gas-phase reaction Cu(OEt) → Cu + OEt
functional: PBE0-D3(BJ)
Cu-O distance to the leaving ligand in the reactant: 1.771 Å
total Wiberg-Mayer bond order to the leaving ligand: 0.68
relaxed force constant of the bond that breaks: 284 N/m
Bader charge on the leaving ligand in the reactant: -0.56 e
electronic dissociation energy to unrelaxed fragments: 237 kJ/mol

gas-phase reaction Cu(OiPr) → Cu + OiPr
functional: PBE0-D3(BJ)
Cu-O distance to the leaving ligand in the reactant: 1.774 Å
total Wiberg-Mayer bond order to the leaving ligand: 0.68
relaxed force constant of the bond that breaks: 278 N/m
Bader charge on the leaving ligand in the reactant: -0.55 e
electronic dissociation energy to unrelaxed fragments: 244 kJ/mol